BLYP run on RuLaGe (P4/nmm) finished: mean atomic volume = 23.6 A^3/atom
DFT-PBEsol run on Ag3AuLa2 (Pmm2) finished: mean density of states in a window of roughly ±0.4 eV centred on EF = 0.744 states/eV per atom
rVV10 run on As4Se3 (tetraarsenic triselenide) (Pnma) finished: lowest q = 0 optical phonon frequency ν_opt (minus sign if imaginary) = 16.52 cm⁻¹
DFT (LDA) run on Al6RhBa (P4/mmm) finished: mean density of states in a window of roughly ±0.2 eV centred on EF = 0.384 states/eV per atom
DFT-PBEsol run on AuScS2 (P3m1) finished: energy relative to the R-3m phase = 104.5 meV atom⁻¹
DFT-PBEsol run on Cu3IrHgMg (R3m) finished: mean density of states in a window of roughly ±0.4 eV centred on EF = 0.442 states/eV per atom, highest Γ-point phonon frequency of the simulation cell = 318.9 cm⁻¹, energy relative to the composition-weighted average of Mg2IrCu3 and Hg2IrCu3 in their R-3m forms = -41.15 meV atom⁻¹
DFT-r2SCAN run on ZnNa2O2 (I4/mmm) (remark: doubtful) finished: hole eff. mass (directional harmonic avg.) = 1.977 m_0
M11 run on ZnTiO3 (zinc metatitanate) (Pnma) finished: theoretical band gap = 9.52 eV; vs lab value: ZnTiO3 (R-3): band gap 3.1 eV